Simulation summary

Crystal & Symmetry & System & Method & Remark & Result \\
\hline
PtAg3 & Pm-3m & at 2 GPa & OFR2 & - & mean Fermi velocity 8.685 10⁵ m/s \\
Sc₂AuIn & P4/mmm, #123 & under 1 GPa & LDA & doubtful & mean Fermi velocity 3.201 10⁵ m/s \\
CrB-type zirconium monosilicide & - & - & HLE17 & doubtful & mean Fermi velocity 4.390 10⁵ m/s \\
CaMgLaAg & P4mm, #99 & - & PBEsol & doubtful & mean Fermi velocity 3.355 10⁵ m/s \\
Ti & P6/mmm & +2.4% uniaxial strain along [1-100] & HSE06 & - & mean Fermi velocity 2.153 10⁵ m/s; energy relative to the unstrained cell 5.266 meV/atom; uniaxial stress, positive in tension 4.431 GPa \\
alpha-NiS & P63/mmc & - & HSEsol & doubtful & mean Fermi velocity 4.291 10⁵ m/s \\
ordered In₀.₅Ga₀.₅ & Fd3̄m, #227 & - & TM & doubtful & mean Fermi velocity 9.908 10⁵ m/s \\
CaZn₂Sn & Fm3̄m, #225 & - & PBEsol & doubtful & mean Fermi velocity 6.660 10⁵ m/s \\